[DFT-r2SCAN] Sc2SbSe [Pmmn]: intensity reflection coefficient at 450 nm = 38 %, intensity reflection coefficient at 550 nm = 36 %, intensity reflection coefficient at 633 nm = 35 %, intensity reflection coefficient at 650 nm = 35 %
[DFT-r2SCAN] monoclinic Na3U2TiS6 [C2/m]: average volume per atom = 21.9 Å³ per atom
[r²SCAN+rVV10] trigonal Sn4AsTe7 [P-3m1]: ωp = 2.65 eV, r.m.s. Fermi speed = 4.74 ×10⁵ m/s, ρ·λ = 35.8 ×10⁻¹⁶ Ω m², lowest free-carrier plasma energy = 2.00 eV, ħω_p (max) = 2.92 eV, best-axis ρλ = 30.9 ×10⁻¹⁶ Ω m²
[DFT-r2SCAN] tetragonal Ba4CdIn [P4/mmm]: average volume per atom = 48.0 Å³ per atom
[DFT-r2SCAN] trigonal SrNb2O6 [P-31m]: splitting of the top two valence bands = 0.02 eV
[r²SCAN+U] rhombohedral Mg2CrV3O8 [R-3]: single-crystal elastic constant C15 = -0.6 GPa
[r²SCAN+rVV10] orthorhombic BaLuCuSe3 [Cmcm]: zz component of the Ba electric-field-gradient tensor in its principal axis system = -1.46 ×10²¹ V/m², Ba-site field-gradient asymmetry parameter = 0.19, unsigned quadrupole coupling constant (QCC) of Ba = 8.30 MHz, highest ν_NQR(Ba) = 4.18 MHz, zz component of the Lu electric-field-gradient tensor in its principal axis system = 2.74 ×10²¹ V/m², Lu-site field-gradient asymmetry parameter = 0.29
[r²SCAN+rVV10] Ba2ScGeS5 [Cmc21]: bulk modulus B0 = 47 GPa